{"compound": "InSiS3", "space_group": "P-31m, #162", "system": "2D sheet, 3 layers thick", "method": "rev-vdW-DF2", "calculated band gap [eV]": 1.4}
{"compound": "ordered Ga0.4Al0.6Sb", "space_group": "I-4m2, #119", "system": "(100) facet, 8.7-Å-thick slab", "method": "HSE06", "calculated band gap [eV]": 1.3}
{"compound": "Ga4CuCo5", "space_group": "P4/mmm, #123", "system": "(110) facet, 8.0-Å-thick slab", "method": "PBEsol+DMFT", "calculated band gap [eV]": 0.0}
{"compound": "Rh2CaGe2", "space_group": "P4/nmm, #129", "method": "LDA", "calculated band gap [eV]": 0.0}
{"compound": "RaPo", "space_group": "Fm-3m, #225", "method": "HSE12", "calculated band gap [eV]": 2.4}
{"compound": "SnCu2Pd2", "space_group": "C2/m, #12", "system": "(110) facet, 10.1-Å-thick slab", "method": "HSE06", "calculated band gap [eV]": 0.0}
{"compound": "AuPd6Sb2", "space_group": "C2/m, #12", "system": "(010) facet, 8.3-Å-thick slab", "method": "rev-vdW-DF2", "calculated band gap [eV]": 0.0}
{"compound": "NiPd2Co2", "space_group": "I4mm, #107", "system": "(110) facet, 7.4-Å-thick slab", "method": "HSE06", "calculated band gap [eV]": 0.0}
{"compound": "GaRuMnTa", "space_group": "F-43m, #216", "method": "HSE06", "calculated band gap [eV]": 0.0}
{"compound": "Cu3Ir2", "space_group": "R-3m, #166", "system": "(10-11) facet, 9.2-Å-thick slab", "method": "HSE06", "calculated band gap [eV]": 0.0}
{"compound": "ordered Cd2Se0.5S0.5Po", "space_group": "I-4, #82", "method": "HSE06", "calculated band gap [eV]": 0.7}
{"compound": "Pd2YGe2", "space_group": "I4/mmm, #139", "system": "(100) facet, 8.4-Å-thick slab", "method": "PBEsol", "calculated band gap [eV]": 0.0}
{"compound": "Ga2SSe2", "space_group": "Cm, #8", "system": "(010) facet, 9.4-Å-thick slab", "method": "r²SCAN", "calculated band gap [eV]": 2.2}
{"compound": "ordered Cd0.8Hg0.2S0.6Se0.4", "space_group": "Imm2, #44", "system": "(010) facet, 10.5-Å-thick slab", "method": "HSE06", "calculated band gap [eV]": 2.0}
{"compound": "Al5Ag4", "space_group": "P-1, #2", "system": "(010) facet, 8.5-Å-thick slab", "method": "HSE06", "calculated band gap [eV]": 0.0}
{"compound": "ordered Na0.25Li0.75BC", "space_group": "P-6m2, #187", "method": "r²SCAN", "calculated band gap [eV]": 0.0}
{"compound": "Ir2Ca3B", "space_group": "C2/c, #15", "system": "(110) facet, 12.2-Å-thick slab", "method": "HSE06", "calculated band gap [eV]": 0.0}
{"compound": "Ni2Pt2CoSi4", "space_group": "P3m1, #156", "method": "HSE06", "calculated band gap [eV]": 0.0}
{"compound": "Ga4Zn3Mg2", "space_group": "Fmmm, #69", "system": "(110) facet, 6.6-Å-thick slab", "method": "HSE06", "calculated band gap [eV]": 0.0}
{"compound": "stannite SnZnAg2S4", "method": "HLE17", "calculated band gap [eV]": 1.1}
{"compound": "Ag2In3Sn3", "space_group": "C222", "method": "PBEsol", "calculated band gap [eV]": 0.0}
{"compound": "PdRh2La2", "space_group": "P4/mbm, #127", "system": "(101) facet, 3.4-Å-thick slab", "method": "HSE06", "calculated band gap [eV]": 0.0}
{"compound": "CdGeO3", "space_group": "R-3c, #167", "method": "HSE06@PBE", "calculated band gap [eV]": 2.7}
{"compound": "In3Se4", "space_group": "R-3m", "measured": "In3Se4 (phase not stated): optical gap = 0.55 eV (approximate, self-doped n-type)", "method": "HISS", "calculated band gap [eV]": 0.0}